1. orthorhombic nickel monosilicide (Pnma), diffusion of the Co_Ni-V_Ni complex, path: the lowest for long-range travel along one line: RPBE (remark: a rival form or path lies close; not checked against measurements) lowest principal value of the elastic dipole difference, saddle point minus orientation-averaged ground state (positive = expansive) -2.4 eV, middle eigenvalue of ΔP = P_saddle − ⟨P_ground state⟩, with ⟨ ⟩ the average over orientations (positive for lattice expansion) 0.6 eV, maximum eigenvalue of the elastic dipole difference P_saddle − ⟨Pgs⟩, with ⟨ ⟩ the average over orientations (positive = expansive) 9.5 eV
2. anatase TiO2 (I41/amd), Cl migration by the interstitial mechanism, path: the lowest for long-range travel within one plane, charge +1: HSE06 (remark: a loosely converged saddle; not checked against measurements) migration energy ΔEm 0.98 eV
3. tetragonal tantalum trialuminide (I4/mmm), D022 structure, in tension along [001], other stresses relaxed: r2SCAN (remark: past the first instability in r2SCAN) shortest interatomic distance d(Ta–Al) at the highest stress for pairs that were neighbours before straining 2.66 Å, length of the longest original Ta–Al bond at the stress maximum 3.25 Å, shortest Al–Al bond length at peak stress among bonds present in the unstrained crystal 2.66 Å, longest Al–Al bond length at peak stress (bonds as defined in the unstrained crystal) 3.25 Å
4. amorphous HfO2 with 6.7 OH/nm², reaction O-[C3H9Si]* + Hf(NMe2)4 → O-Hf(NMe2)3* + [C3H9Si]NMe2 (Hf(NMe2)4 = tetrakis(dimethylamido)hafnium) at a full inhibitor layer of (diethylamino)trimethylsilane (bound by SiMe3(NEt2) + H* → SiC3H9* + C4H11N; 2.5 per nm²), 1.19 nm² periodic slab, gas held at 10 Pa: transition-state theory on r²SCAN+rVV10 (remark: not checked against measurements; an unconfirmed saddle; one patch of a glass that a learned potential made; other bonds change too; with estimated vibrations) log10(A / s⁻¹) for the reaction from the adsorbed state at 250 °C 7.6, log10 of the surface reaction rate constant relative to the adsorbed state, k in s⁻¹, T = 250 °C -9.9
5. amorphous InGaZnO4 of low density (4.75 g/cm³), Ga atom (neighbours O at 1.82, 1.85, 1.89 and 1.90 Å; nearest metal In at 3.02 Å; 4.72 Å from the defect) at an O vacancy (charge +1; the missing O was bonded to 2 In and 1 Zn; nearest metals In at 2.1 Å, Zn at 2.5 Å, In at 2.5 Å, Ga at 3.1 Å and Ga at 3.6 Å): LAK on r²SCAN geometries (remark: not checked against measurements; a learned potential made the glass; the isotropic part lacks core polarization; this form is never the stable one in HSE06) ⁶⁹Ga Fermi-contact hyperfine constant 55.3 MHz, principal value of A(⁶⁹Ga) with the smallest magnitude 52.8 MHz, intermediate-magnitude principal value of the ⁶⁹Ga hyperfine tensor 53.4 MHz, largest-magnitude principal value of the ⁶⁹Ga hyperfine tensor 59.6 MHz
6. α-cristobalite SiO2(101) surface with a single-silanol density of 4.9 nm⁻², reaction O-Co(C5H5)* + H2O → O-Co(OH)* + CpH (co-reactant's ligand exchange; following O-H* + CoCp2 → O-Co(C5H5)* + CpH; the grafted Co is bonded to one O and one OH of the surface), surface supercell of 1.63 nm²: transition-state theory on r²SCAN+rVV10 (remark: this method missed its lab check on barriers; a spin crossing wasn't calculated; the products lie above the transition state; the reference surface isn't in its lowest form; the reference surface relaxed to a lower form) log₁₀ of the rate of crossing the barrier from the gas, per free site, in s⁻¹, at p = 1 Torr and T = 100 °C -1.2, log₁₀ of the rate of crossing the barrier from the gas, per free site, in s⁻¹, at p = 1 Torr and T = 200 °C -0.6, log₁₀ of the rate of crossing the barrier from the gas, per free site, in s⁻¹, at p = 1 Torr and T = 300 °C -0.2, log₁₀ of the rate of crossing the barrier from the gas, per free site, in s⁻¹, at p = 1 Torr and T = 400 °C 0.1
7. the gas-phase dissociative electron attachment e⁻ + Sb(vinyl)2 → Sb(vinyl) + C2H3⁻: PBE0-D3(BJ)//ωB97X-D3(BJ) (remark: not checked against measurements) thermochemical threshold at 0 K 2.18 eV
8. gas-phase dissociative ionization e⁻ + WMe4 → WMe3⁺ + CH3 + 2 e⁻: r²SCAN-D4//ωB97X-D3(BJ) (remark: not checked against measurements; a ground state's spin is unsure) thermochemical threshold at 0 K 9.71 eV
9. amorphous In-Ga-Zn oxide (In:Ga:Zn = 1:2:1), O atom (neighbours Ga at 1.84 Å (which has 4 O), Ga at 1.90 Å (4 O), In at 2.13 Å (5 O); 3.38 Å from the defect) at an O vacancy holding one H (charge -1; as H on metal; the missing O was bonded to 3 In and 1 Ga; nearest metals Ga at 2.3 Å, In at 2.3 Å, In at 2.4 Å, In at 2.5 Å and Zn at 3.1 Å): r2SCAN (remark: such values missed their lab check; a learned potential made the glass; it may ionize in a larger cell; metals trap two of the electrons, and in HSE06 such forms are almost never as stable as charge +1; includes a lasting rearrangement of the glass) C_Q (e²qQ/h) of ¹⁷O 5.62 MHz, quadrupolar asymmetry parameter ηQ 0.36
10. monoclinic molybdenum(IV) oxide: RPBE//rev-vdW-DF2 (remark: not checked against measurements) ΔHf(298 K) from Mo(s) and O2(g, 1 bar), harmonic approximation -1.717 eV/atom
11. diffusion of the Co vacancy along the coincidence interface of Si-terminated CoSi2(111) with bcc Ta(110), matched at 5:8 surface cells, rotated by 24.7°, Ta strained by 0.5% and -1.5%: r2SCAN (remark: this method missed its lab check; an idealized interface) Em along [-101] 2.98 eV, Em along [1-21] 2.98 eV, migration barrier along the easiest direction, referenced to bulk 0.35 eV, migration barrier in the easiest direction minus the bulk's, plus the segregation energy -0.73 eV
12. amorphous HfO2 capacitor with TiN(001) electrodes, O atom (bonded to 1 Al at 1.86 Å and 2 Hf at 2.02 to 2.14 Å; bonded to the added Al; 2.1 Å into the amorphous HfO2 from the electrode's outer plane) at Al on Ti's site (0.3 Å outside the electrode's outer plane) in a stack: LAK ΔSCF on r²SCAN geometries (remark: atoms' shifts narrowly missed their lab check; one small model of the interface; the stack has a lower, rebuilt form; the oxide's binding energies are probably too high) O 1s BE (vs. EF, calibrated to one measured line) 531.17 eV
13. wurtzite cadmium monosulfide (P63mc), Fe_Cd: r²SCAN+rVV10 Fe–S nearest-neighbour bond length for charge 0 2.35 Å, displacement of Fe from the lattice site in charge state 0 0.02 Å
14. thermal ALD of Mo3Si on Si-terminated Mo3Si(110) from Mo(PF3)6, then SiH4, then H2, doses: 10 Pa for 2 s then 100 Pa for 10 s then 100 Pa for 10 s, with 5 s purges: a mean-field microkinetic model on rev-vdW-DF2 (worse than guessing on published processes) (remark: this model missed its lab check; no growth of Mo3Si; that may be false, as this functional puts deposition too far uphill) net GPC (Mo, 400 °C) 0.00 atoms/nm², net GPC (Si, 400 °C) 0.00 atoms/nm²
15. A-lanthanum sesquioxide, Zr_La, spin magnetic moments of 1 and 0 μB in charge states 0 and -1, respectively: HISS (remark: such values missed their lab check) structural relaxation energy of the q = 0 state from the atomic positions of the q = -1 state 0.90 eV, Huang-Rhys parameter for charge state 0, from the relaxed geometry of charge state -1 28, ħω_eff, charge state q = 0, along the 0/-1 configuration coordinate 26 meV, structural relaxation energy of the q = -1 state from the atomic positions of the q = 0 state 0.77 eV, Huang-Rhys parameter for charge state -1, from the relaxed geometry of charge state 0 22, ħω_eff, charge state q = -1, along the 0/-1 configuration coordinate 26 meV
16. wurtzite InN (P63mc), F on N's site, charge +2, no free-carrier scattering, averaged over directions: HSE06 (partly with r²SCAN force constants) + T-matrix and Boltzmann transport (remark: the same calculation in r2SCAN missed its lab check on dopants that give free carriers; the defect's scattering is probably a little low) κph (T = 300 K, n_def = 1 × 10¹⁷ cm⁻³) 132 W/mK, kL (300 K, defect conc. 1e18 cm⁻³) 129 W/mK, lattice heat conductivity for 1 × 10¹⁹ defects per cubic centimeter at room temperature 107 W/mK, κL at room temperature with 1 × 10²⁰ defects/cm³ 57.2 W/mK, κL at room temperature with 1 × 10²¹ defects/cm³ 23.8 W/mK
17. zb-Al0.67Sc0.33N:O (12.5% of anion sites) with compensating cation vacancies (4.17% of cation sites), 0 GPa, Al30Sc16N42O6 quasirandom supercell, single configuration: PBEsol (remark: the same calculation in HSE06 missed its lab check) theoretical band-gap energy (counting any defect levels) 2.28 eV
18. gas-phase reaction Ta(CH3)3Cl2 → Ta(CH3)Cl2 + C2H6: PBE0-D3(BJ) (remark: not checked against measurements; a ground state's spin is unsure) ΔH_298K of reaction 168.2 kJ mol⁻¹, reaction entropy ΔS at T = 298 K and p = 1 bar 161 J/(mol K)
19. 4H-SiC(0001), with one OH on each top Si atom, reaction O-H* + MoOCl4 → O-MoOCl3* + HCl, 0.98 nm² cell: r²SCAN+rVV10 (remark: not checked against measurements; on the hexagonally stacked one of this polytype's two terraces) ΔE, separated reactants → adsorbed products 0.42 eV, ΔE_rxn (separated reactants → separated products) 0.72 eV, E(separated products) − E(separated reactants), with the surface annealed 0.24 eV, byproduct desorption energy, E_des 0.30 eV
20. free-standing ZrO2 slab (parent phase: polar orthorhombic Pca21, orientation: (011), cation layers: 8), polar c axis, coverage of 3 HCl per 38 Å² on each face: r²SCAN+rVV10 (remark: not checked against measurements; includes the effect of the field from its faces' net charge; it may have no barrier to the lower form; only metastable) half the slab's total excess 2D stress along the 5.27 Å lattice vector (tensile positive) 0.68 N/m, surface excess stress per side of the slab, at right angles to the 5.27 Å cell axis (negative if compressive) -0.89 N/m, absolute excess shear stress per surface along the 5.27 Å lattice vector 0.10 N/m
21. SiClI3(ads) → SiClI2(ads) + I(ads) on TiSi(210) (Si termination, b < c < a setting): r²SCAN+rVV10//rev-vdW-DF2 (remark: the same calculation in rev-vdW-DF2 missed its lab check; it probably has a faster way to split) saddle-point energy with respect to the gaseous reactant -1.99 eV
22. dissociative attachment of a free electron to SiBr2I (gas phase, products SiBrI⁻ and Br): r²SCAN-D4//ωB97X-D3(BJ) (remark: not checked against measurements) thermochemical threshold at 0 K 0.77 eV
23. reaction in water in which HF, acting with acetic acid, cleaves the Ge–Si bond of a GeH2(SiH3)-SiH3 cluster used to model SiGe, direct reaction with 1 M pre-associated etchant without forming an adduct, 3 extra explicit solvent waters: ωB97M-V/SMD//B3LYP-D4 (remark: this method missed its lab check; the change with temperature is unreliable; ωB97M-V's barriers for Ge and SiGe are far above those from measured etch rates) overall free-energy barrier ΔG‡ (80 °C, largest climb from the reactants or any earlier minimum) 176.2 kJ mol⁻¹, common logarithm of the transition-state theory (TST) rate per bond per second with 1 molar pre-associated etchant at 80 °C -13.2
24. free-standing SnO2(110) thin film (rutile, P42/mnm, 4 cation layers), cell: 2×1, cell area: 43 Å², HCl uptake: 2 per face per cell: r²SCAN+rVV10 (remark: not checked against measurements) E_surf (mean of both faces, relative to the crystal and free HCl at 0 K) -0.17 J/m^2, excess energy over bulk rutile (space group P42/mnm) and isolated HCl at 0 K -55.8 meV per cation, mean HCl uptake energy per molecule, relative to the adsorbate-free film (negative if downhill) -2.256 eV